Calculated properties

Task: estimate the DFT-PBEsol result for Sb_2 on bare β-Mo2N-type tetragonal W2N(001) (most stable of the structures adsorbed flat) (remark: the surface is metastable, as it has a lower form).
Answer: minimum intra-cluster Sb-Sb bond length 2.78 Å, shortest interatomic distance to W in the surface 2.76 Å, qB(cluster) -0.33 e, μ_spin(cluster), Hirshfeld 0.0 μB and cluster–support adhesion energy, E_adh (gas-phase cluster fixed in the adsorbed geometry as reference, positive for binding) 5.21 eV

Q: What does r2SCAN+rVV10 give for cluster of 3 Sb atoms on Si(111) terminated by a single H on each top Si atom (most stable 3D or vertical isomer)?
A: The minimum intra-cluster Sb-Sb bond length is 2.70 Å, the shortest interatomic distance to H in the surface is 2.95 Å, the qB(cluster) is 0.05 e, the μ_spin(cluster), Hirshfeld is 0.9 μB and the cluster–support adhesion energy, E_adh (gas-phase cluster fixed in the adsorbed geometry as reference, positive for binding) is 0.35 eV.

Q: What does r2SCAN+rVV10 give for Sb_5/m-HfO2(-111) (clean surface) (most stable 3D or vertical isomer)?
A: The minimum intra-cluster Sb-Sb bond length is 2.79 Å, the shortest interatomic distance to O in the surface is 2.05 Å, the qB(cluster) is 0.17 e, the μ_spin(cluster), Hirshfeld is 0.8 μB and the cluster–support adhesion energy, E_adh (gas-phase cluster fixed in the adsorbed geometry as reference, positive for binding) is 2.08 eV.

Q: What does r2SCAN+rVV10 give for Sb_3 on low-temperature (α) cristobalite SiO2(101), 4.9 F·nm⁻² (most stable 3D or vertical isomer)?
A: The minimum intra-cluster Sb-Sb bond length is 2.69 Å, the shortest interatomic distance to F in the surface is 3.66 Å, the qB(cluster) is 0.07 e, the μ_spin(cluster), Hirshfeld is 0.9 μB and the cluster–support adhesion energy, E_adh (gas-phase cluster fixed in the adsorbed geometry as reference, positive for binding) is 0.35 eV.

Q: What does r2SCAN+rVV10 give for antimony cluster (n = 5) on a bare alpha-phase Al2O3(0001) substrate (most stable 3D or vertical isomer)?
A: The minimum intra-cluster Sb-Sb bond length is 2.81 Å, the shortest interatomic distance to O in the surface is 2.16 Å, the qB(cluster) is 0.05 e, the μ_spin(cluster), Hirshfeld is 0.9 μB and the cluster–support adhesion energy, E_adh (gas-phase cluster fixed in the adsorbed geometry as reference, positive for binding) is 2.34 eV.

Q: What does DFT-PBEsol give for a 3-atom Sb cluster on bare cubic TaN(100), distorted (lowest flat-lying form) (remark: a soft, vacancy-free slab, unlike the real crystal)?
A: The minimum intra-cluster Sb-Sb bond length is 2.80 Å, the shortest interatomic distance to Ta in the surface is 2.89 Å, the qB(cluster) is -0.63 e, the μ_spin(cluster), Hirshfeld is 0.0 μB and the cluster–support adhesion energy, E_adh (gas-phase cluster fixed in the adsorbed geometry as reference, positive for binding) is 4.69 eV.

Task: estimate the r2SCAN+rVV10 result for a 4-atom Sb cluster on a free monolayer of MoS2, with one top S in 16 missing (lowest heaped or upright form).
Answer: minimum intra-cluster Sb-Sb bond length 2.69 Å, shortest interatomic distance to Mo in the surface 2.71 Å, qB(cluster) 0.42 e, μ_spin(cluster), Hirshfeld 0.0 μB and cluster–support adhesion energy, E_adh (gas-phase cluster fixed in the adsorbed geometry as reference, positive for binding) 3.73 eV

Q: What does r2SCAN+rVV10 give for Sb_4 cluster adsorbed on Ru(0001) (most stable of the structures adsorbed flat)?
A: The minimum intra-cluster Sb-Sb bond length is 3.17 Å, the shortest interatomic distance to Ru in the surface is 2.60 Å, the qB(cluster) is 0.75 e, the μ_spin(cluster), Hirshfeld is 0.0 μB and the cluster–support adhesion energy, E_adh (gas-phase cluster fixed in the adsorbed geometry as reference, positive for binding) is 15.08 eV.